Simulation summary

Formula; Symmetry; Case; Theory; Remark; Result
Co3IrPd4; P4mm; -; r2SCAN meta-GGA; -; "largest atomic magnetic moment 2.21 μ_B; J_s 0.91 T; magnitude of the spin polarisation P at the Fermi energy 43 %; energy of the lowest non-ferromagnetic order relative to the ferromagnetic state 15 meV per magnetic atom"
Sr₄Zr₄O₁₁; Pm; -; r2SCAN meta-GGA; -; "modulus of rigidity (G) 80 GPa; elastic modulus 202 GPa"
4H-GaSb; P63mc; interstitial H; r2SCAN meta-GGA; -; "H binding energy (one added atom) -1.58 eV; volume occupied by a single inserted H atom 19.2 Å3; change in total magnetic moment of the cell on adding one H atom 0.00 μ_B"
Bi8In3IrTa3AsO28; P1; (010) surface; r2SCAN meta-GGA; may be polar; surface energy σ 0.88 J/m^2
PdTaO4; Cmmm; -; r2SCAN meta-GGA; -; net spin moment 0.00 Bohr magnetons per atom
Zr2TiMoSi2; P-4m2; (112) surface; r2SCAN meta-GGA; -; vacuum work function 3.84 eV
MgZnSe2; Pna21; -; r2SCAN+rVV10; -; "ρ 4.24 g/cm3; E_compound − E_competing phases 24 meV/atom; cohesive energy (E_coh) 3.35 eV per atom"
TiNiB₃; Cmcm; -; r2SCAN meta-GGA; the magnetic order is undecided; "largest atomic magnetic moment 0.23 μ_B; J_s 0.09 T; magnitude of the spin polarisation P at the Fermi energy 20 %; energy of the lowest non-ferromagnetic order relative to the ferromagnetic state 1 meV per magnetic atom"
HfGaAlSi; I-4m2; (111) surface; r2SCAN meta-GGA; -; surface energy σ 1.31 J/m^2
TeSO₅; P1̄; -; HSE06 hybrid DFT; -; "computed minimum vertical gap between the valence and conduction bands 5.02 eV; computed E_g (with SOC) 4.74 eV"
Ni₄B₃(3 0 2) surface; Pnma; spin-restricted; DFT (PBEsol); -; surface energy σ 2.65 J/m^2
CsBa₂₀O₂₀; Fmmm; -; r2SCAN+rVV10; -; "ρ 4.94 g/cm3; E_compound − E_competing phases 98 meV/atom; cohesive energy (E_coh) 5.16 eV per atom; DOS(E_F) 0.04 per eV per atom"
ordered In₂Se₁.₇₅S₁.₂₅; Imm2; Agᵢ center; r2SCAN+rVV10; -; "volume occupied by a single inserted Ag atom 2.4 Å3; change in total magnetic moment of the cell on adding one Ag atom 0.00 μ_B"
Co₄SiP₃; Pm; -; r2SCAN meta-GGA; -; "ρ 6.57 g/cm3; E_compound − E_competing phases -5 meV/atom; cohesive energy (E_coh) 4.73 eV per atom; DOS(E_F) 0.31 per eV per atom"
Li₈NiMn₃O₁₂; P2; neutral V_O center, O-rich growth conditions; r2SCAN+rVV10; -; defect formation energy 2.93 eV
monoclinic CaFeO₃; -; -; HSE06 hybrid DFT; -; computed VBM–CBM gap 0.90 eV